First-principles data

WC run on ZrIrCuAl (P42/mmc, #131) (remark: doubtful: it includes the strain energy of another functional's geometry) finished: energy relative to the ordered F-43m structure = 72.96 meV atom⁻¹